r²SCAN+rVV10 predicts that Ba on Ge's site in Ge4Se3S (P-1) (an ordered alloy, on the 2i site with 1 S + 2 Se neighbours at a mean 2.53 Å) has a QTAIM charge of the Ba atom with the defect in the 0 charge state of 1.40 e. B2GP-PLYP-D3(BJ)//ωB97X-D3(BJ) gives gaseous Fe(chd)(CO)3 (name: tricarbonyl(1,3-cyclohexadiene)iron) (remark: not checked against measurements; the double hybrid and the other functionals disagree; spin-contaminated) an AEA with rearrangement upon electron attachment of -0.78 eV and a vertical electron detachment energy of the rearranged anion of 1.61 eV. optB88-vdW//rev-vdW-DF2 gives the reaction CH3* → CH2* + H* on Si-terminated NbSi2(10-12) precovered with 7.8 CH3 per nm² (in-plane cell area 1.53 nm²) (remark: not checked against measurements; the surface itself rearranges; the layer rearranges into a higher form than its reference, and a lower one may exist; an adsorbed state may be short-lived; may include a further rebuilding of the surface) a ΔEr (each adsorbed species calculated separately) of -0.15 eV. DFT-HSE06 gives Rh on As's site in monoclinic As2Se3 (P21/c) (on the 4e site with 3 Se neighbours at a mean 2.42 Å) a zero-phonon line energy E_ZPL for capture of a hole by the defect with charge -1 of 1.49 eV, a relaxation energy E_rel (hole capture, initial charge -1) of 0.31 eV, an average phonon energy for hole capture in charge state -1 of 22 meV, a HR factor S, lower limit (h⁺ capture, charge state -1) of 14.2, a classical NMP hole-capture barrier (initial charge state -1) of 1.11 eV and a PL band maximum ħω_max for radiative capture of a VBM hole in charge state -1 of 1.18 eV. rev-vdW-DF2 gives the reaction N2H4* → NH2NH* + H* on Rh(111) precovered with 1.9 (EtCp) per nm² (1.57 nm² cell) a N-H separation at the saddle point for the dissociating bond of 1.54 Å, an absolute value of the transition-state imaginary frequency, frozen slab of 844 cm^-1, a net adsorbate charge at the transition state from Bader analysis of -0.07 e and a zero-point energy correction to the forward activation energy of -0.22 eV. HSE06-D3(BJ)//r²SCAN+rVV10 with a ωB97M-V cluster correction gives the etch step (*Ge)2(*GeBr)GeBr + Cl(g) → (*Ge)2GeBrCl + *GeBr• (Cl• breaking the Ge-Ge dimer bond) on Ge(100)-(2×1):Br with one Br on each dimer atom (surface area of 1.28 nm² per cell) (remark: r2SCAN+rVV10 missed its lab check on barriers; a barrierless path may exist; semilocal DFT tends to lower or remove radicals' barriers; without the halogen atom's spin-orbit coupling) an energy of the transition state relative to the isolated reactants of -1.03 eV. HSE06 + a hydrogenic model with r²SCAN's band mass predicts that a beryllium-on-gallium substitution in Al1 Ga1 Sb2 (P-4m2) (chemically ordered alloy) (remark: spin-orbit coupling matters here, and is left out; not checked against measurements) has an acceptor level (0/1−) above Ev of 0.02 eV and an acceptor level (0/1−) below Ec of 1.07 eV. r²SCAN molecular dynamics predicts that one impact of a neutral 50 eV Ar atom on uncovered (-111) face of HfO2 in the monoclinic phase (incident at 75° from the normal, on a line that passes 0.52 Å from O at the top and 1.84 Å from Hf 0.9 Å below the top, slab at 0 K, depths below the host's highest atom, negative above it) (remark: one trajectory, not a mean) has an instantaneous penetration depth of the projectile at 25.9 fs of -1.92 Å, an instantaneous penetration depth of the projectile at 30.1 fs of -1.75 Å, an instantaneous penetration depth of the projectile at 46.9 fs of -1.13 Å, an instantaneous penetration depth of the projectile at 57.9 fs of -0.90 Å, an instantaneous penetration depth of the projectile at 61.3 fs of -0.93 Å and an instantaneous penetration depth of the projectile at 86.9 fs of -1.91 Å. ωB97M-V/SMD//B3LYP-D4 gives the Si–Si bond of the Si cluster SiH(SiH3)(OH)–SiH3 oxidized by aqueous H2O2 in the presence of F⁻ (multi-step oxidation pathway, 3 extra explicit waters, 1 mol L⁻¹ pre-associated etchant) (remark: this method missed its lab check) an electronic energy change on forming the reactant complex from the isolated reactants of -46.8 kJ/mol, a ΔEel(separated reactants → TS1, Si–O formation + H transfer) of 24.9 kJ/mol, an E_elec rel. to isolated reactants (INT, adduct) of -4.5 kJ/mol, an electronic energy of the second transition state relative to the separated reactants, Si-O forms, Si-Si breaks, O-O breaks and H transfer of 21.6 kJ/mol and a relative electronic energy of the product complex (separated reactants set to zero) of -572.1 kJ/mol. DFT-r2SCAN predicts that a carbon-on-boron substitution adjacent to antisite nitrogen on the boron sublattice in h-BN (P6_3/mmc) (experimental lattice constants, q = -1) (remark: such values missed their lab check, which had only other elements) has a defect-induced change in the 1s binding energy of one boron atom 2.0 Å from the center of the defect (initial-state model, relative to the perfect crystal) of -0.88 eV, a defect-induced change in the 1s binding energy of one boron atom 2.2 Å from the center of the defect (initial-state model, relative to the perfect crystal) of -1.00 eV, an initial-state ΔEB(B 1s), defective minus perfect crystal, for a single atom 3.2 Å from the defect centre (lower signed value of 2 site types there) of -1.23 eV, an initial-state ΔEB(B 1s) w.r.t. perfect crystal (one atom at r = 3.2 Å from defect center, higher-valued of 2 site types at this r) of -1.07 eV, an initial-state ΔEB(B 1s), defective minus perfect crystal, for a single atom 3.4 Å from the defect centre (lower signed value of 2 site types there) of -0.70 eV and an initial-state ΔEB(B 1s) w.r.t. perfect crystal (one atom at r = 3.4 Å from defect center, higher-valued of 2 site types at this r) of -0.42 eV. CCSD(T)//ωB97X-D3(BJ) gives the gas-phase dissociative electron attachment e⁻ + CuCp(NH3) → CuCp⁻ + NH3 (remark: not checked against measurements; a structure keeps a stray imaginary mode) a thermochemical threshold at 0 K of 0.82 eV. RPBE predicts that In substitution for Cu at the (112)[1-10] symmetric tilt GB in CuAl2 (θ phase) (solute concentration at the boundary of 1 atom/0.83 nm²) (remark: not checked against measurements; a lower, rearranged form isn't counted; the fracture surfaces are metastable) has a change in Griffith work of interfacial separation per solute atom (Rice-Wang, negative if embrittling), solute at the energetically preferred site on either fracture surface of -1.54 eV. rev-vdW-DF2 predicts that an ordered monolayer of the sulfonic acid C18H38O3S (R-SO3H → RSO3* + H*, R = octadecyl, H* on a surface anion) on clean rutile SnO2(110) (remark: this kind of calculation missed its lab check; sensitive to the slab's thickness; at one density or more, not every molecule is bonded to the surface) has a most stable coverage by energy per molecule (among 2.33, 3.11 and 4.66) of 2.33 molecules/nm². vdW-DF2 gives SiH2Cl2 adsorbed on bare ZrN(100) (coverage 0.73 per nm², reacted: split into SiH2Cl (on Zr) and Cl (on Zr), 1 Si-Cl bond opened) (remark: the same calculation in r2SCAN+rVV10 missed its lab check; other products may be lower) an E_ads for reactive adsorption from the gas phase (negative if exothermic) of -3.03 eV. r²SCAN+rVV10 predicts that the band of the bend of OH bonded to Si (mixed with the Si-O stretch of OH bonded to Si; motion of the slab's own bonds; the lower in wavenumber of 2 such; one mode per cell) at the reacting site after the step O-H* + Hf(MeCp)2Me(OMe) → O-Hf(MeCp)Me(OMe)* + MeCpH on Q³ α-cristobalite SiO2(101) surface (4.9 SiOH nm⁻²) (in-plane cell area of 1.6 nm²) (remark: the product may have lower forms) has a contrib. of named motion to band of 49 %. DFT-PBEsol predicts that antipolar orthorhombic Pbca Hf0.5Zr0.5O2 with a lutetium cation fraction of 6.25% and a compensating oxygen-vacancy concentration of 1.56% of O sites (lattice-matched to the polar phase's (111) plane under -2% biaxial strain, own minimum-energy orientation, cation disorder from a single Hf15Zr15Lu2O63 SQS) (remark: not checked against measurements) has an energy above the polar Pca2_1 film of -12.2 meV per formula unit. r²SCAN+rVV10 gives a hexagonal wurtzite Ga0.67Sc0.33N(0001) slab between the N-terminated (111) surfaces of two HfN electrodes shorted together (thickness 8 cation layers, zigzag-chain ordering of the minority cation, B1-HfN strained to the film's in-plane lattice, single domain, abrupt interfaces, P pointing from the first layer to the last) (remark: not checked against measurements; an electrode reconstructed) a layer-resolved out-of-plane cation–anion polar shift (cation layer 1) of 0.51 Å, a layer-resolved out-of-plane cation–anion polar shift (cation layer 2) of 0.52 Å, a layer-resolved out-of-plane cation–anion polar shift (cation layer 3) of 0.54 Å, a layer-resolved out-of-plane cation–anion polar shift (cation layer 4) of 0.55 Å, a layer-resolved out-of-plane cation–anion polar shift (cation layer 5) of 0.55 Å and a layer-resolved out-of-plane cation–anion polar shift (cation layer 6) of 0.54 Å. harmonic transition-state theory on RPBE//rev-vdW-DF2 gives the reaction Ru(EtCp)* + O* → Ru* + cyclo[C(CH2CH3)(O)CHCHCHCH]* on Ru(10-15) (remark: an adsorbate's ring lies on the surface, and has nearly left its metal; the saddle is only one stage's, and another may be higher; the barrier may be far too high, as the path may not begin at the reactant's lowest pose; DFT didn't follow the whole path) a log10(kf/s⁻¹) at 200 °C, per site at unit coverages of -13.4, a log10(kf/s⁻¹) at 300 °C, per site at unit coverages of -8.8 and a log10(kf/s⁻¹) at 400 °C, per site at unit coverages of -5.6. PBEsol + transition-state theory with r²SCAN vibrations predicts that Al3 Hf1 (I4/mmm) (tetragonal D0_22, Hf excess of 0.2 at.%) (remark: the same calculation in r2SCAN missed its lab check on diffusion in compounds; a lower path may exist) has an activation energy for net-transport (non-tracer) diffusion of whole formula units in the basal plane at 300 °C of 2.84 eV, a log10 D of whole formula units (D in cm²/s, net transport, not tracer) at 100 °C, perpendicular to the c axis of -41.9, a log10 D of whole formula units (D in cm²/s, net transport, not tracer) at 300 °C, perpendicular to the c axis of -28.6 and a log10 D of whole formula units (D in cm²/s, net transport, not tracer) at 400 °C, perpendicular to the c axis of -24.8. DFT-r2SCAN predicts that Os migration by the vacancy mechanism in W2C (P-31m) (on W's site, paired with a vacancy of W) (remark: not checked against measurements) has a vacancy–solute binding energy, positive for attraction of 0.44 eV. rev-vdW-DF2 predicts that the elementary step CH3CH(CH3)OH* → CH3CH(CH3)O* + H* over Mo(110) in the presence of 1.7 adsorbed PhEt molecules per nm² (1.75 nm² cell, PhEt: ethylbenzene) (remark: this method missed its lab check on clean surfaces' barriers; the search may have missed a lower arrangement of the layer) has a transition-state energy relative to the adsorbed reactant of 0.26 eV. LAK on r²SCAN geometries gives α-Ga2O3 (R-3c) doped with Ce on 6.25% of the Ga sites (2.6×10²¹ cm⁻³) (periodically repeated neutral dopants, lattice constants fixed at the undoped r2SCAN values, no SOC) (remark: the same calculation in HSE06 missed its lab check; dopant states pin the Fermi level, so the carrier count is an estimate) an optical effective mass of the undoped host in the rigid-band approximation at the same electron concentration of 0.285 m_0 and an unscreened plasmon energy of the undoped host at matched electron density in the rigid-band approximation (RBA) of 0.501 eV. rev-vdW-DF2 predicts that adsorbed Si3H8 on CoSi(100) (mixed Co/Si termination, CH2CHCH2 precoverage 3.4 nm⁻²) (in-plane cell area 1.17 nm²) (remark: the layer rearranges into a higher form than its reference, and a lower one may exist; it may split as it lands) has a smallest bond length between Si of the adsorbate and Co of the surface of 2.31 Å, a shortest adsorbate-surface Si-Si bond length of 2.60 Å, a smallest bond length between H of the adsorbate and Co of the surface of 1.52 Å, a longest Si–H bond in the adsorbed species of 1.80 Å and a longest Si-Si bond length in the adsorbate of 2.49 Å. LAK on r²SCAN geometries predicts that a hydroxyl's H at interstitial H (charge +1) in amorphous In-Ga-Zn oxide (In:Ga:Zn = 4:2:3) (remark: such values missed their lab check, which had only other elements; a learned potential made the glass; some sites aren't minima in HSE06; some sites include a lasting rearrangement of the glass) has an unsigned quadrupolar coupling C_Q of the ²H nucleus, average of 24 sites of 0.228 MHz, a smallest absolute ²H quadrupole coupling constant C_Q among 24 sites of 0.130 MHz, a largest absolute ²H quadrupole coupling constant C_Q among 24 sites of 0.301 MHz, a 1σ spread in the magnitude of C_Q(²H) across 24 sites of 0.050 MHz and a site-averaged ²H quadrupolar coupling magnitude abs(C_Q) over 4 sites with the host O bonded to 3 In of 0.254 MHz.